Computed values

Crystal	Space group	System	Method	Remark	Result
10 µm of 3C-C, doped to 2e16 cm⁻³	-	-	PBEsol	-	energy relative to the constituent binaries 0.0 meV per atom
F–Si(O)(O)–O–Si(NH)–CH3 dimers at +1% strain	-	-	VASP (PBE, half hole)	-	O 1s core-level shift -0.17 eV; Si 2p binding energy shift of the right atom 1.37 eV
B-type NiSi$_2$ contact to 3 × 10²⁰ cm⁻³ doped Si	-	-	our DFT code (LDA)	-	interfacial separation energy 2.77 J/m^2; depth of the Fermi level in the slab's own bands 0.00 eV; log₁₀ ρ$_c$,n -8.89 Ω cm²; base-10 logarithm of the contact resistivity to p-type material -9.16 Ω cm²
tetragonal PaTh$_2$SbO$_5$	No. 129	(001) face	r²SCAN+rVV10	-	surface energy γ 0.67 J/m^2
ZnTe with 10% CdTe, doped with 10^16.67 cm⁻³ P, grown at 700 °C with anion share 0.38	-	-	our DFT code (r²SCAN)	-	log10 p (cm^-3) 17.41; log10 of the solubility limit in cm⁻³ 19.80; dopant supersaturation -1.04 eV
KBiF4	P4/mmm	ion: F, by: vacancy	the learned potential PET-MAD (on structures that it relaxed and DFT didn't)	-	F vacancy migration barrier from a machine-learned potential 0.09 eV
oxygen-bridged silicon dimer capped with hydrogen on the left and chlorine on the right	-	-	PBE	-	destabilisation due to strain and steric congestion 0.13 eV per dimer; IE 5.40 eV
AlN: AlN with 1 C and 2 O added, and 2 N removed, structure 8cc76c	-	-	our DFT code (PBEsol)	-	E − E$_{start}$ 0.33 eV
matlockite-type PbBrF	-	-	r²SCAN+rVV10	-	enthalpy of formation -1.89 eV per atom
tetragonal Pb$_2$Pd$_2$Cs	No. 139	(001) face	r2SCAN	-	surface energy γ 0.25 J/m^2
Cs2Pt3CdTl4	P63/mmc	-	r2SCAN	-	enthalpy of formation -0.29 eV per atom
Ga-doped Ge (10^17 cm⁻³) grown at 900 °C	-	-	VASP (PBEsol with hybrid band edges)	in holes, at the solubility limit	log10 of the doping limit in cm⁻³ 20.67